First-principles data

crystal, symmetry, case, method, result
GdPdBi, P4/nmm, -, PBEsol, net magnetization 2.43 μB per atom
MnPd2Au, Fm-3m, -, PBEsol+SOC, N(E) within ~0.2 eV of E_F 0.282 states/eV per atom; largest atomic spin magnetic moment 3.980 μB; largest single-atom μ_orb (magnitude) 0.015 μB
SrO2, I4/mmm, "+2% strain along [100], no Poisson relaxation", PBEsol, E_strain 2.896 meV/atom; tension-positive uniaxial stress 3.351 GPa
FeC4O4, Ibam, +2% uniaxial strain parallel to [100], r²SCAN+rVV10, hole effective mass m_h* harmonically averaged over directions 2.744 m_e; E_strain 0.098 meV/atom; tension-positive uniaxial stress 0.461 GPa
BiSb3P4Te4, P1, -, r²SCAN+D3(BJ), volume 31.6 A^3/atom
SrPd2In, Pmma, +2% biaxial strain in the (001) plane, r2SCAN, maximum first-shell Pd–neighbour separation r_max 3.504 Å; strain component in the direction normal to (001) -1.573 %
Lu2Cu2SrPbSe6, Amm2, -, PBEsol, volume 22.7 A^3/atom
Cd3Hg2ZnS6, P3m1, -, PBEsol, incompressibility 63 GPa
BiN2F5, Immm, -, evGW0@r²SCAN, calculated direct band gap 7.341 eV
RuAl2B2, P4/mbm, -, MGGAC, N(E) within ~0.2 eV of E_F 0.187 states/eV per atom
Sc2FeAl4Sn2, I4/mmm, -, r2SCAN, incompressibility 90 GPa
Ta5Al2C3, R-3m, -, SevenNet-l3i5 (machine-learned potential), volume 13.9 A^3/atom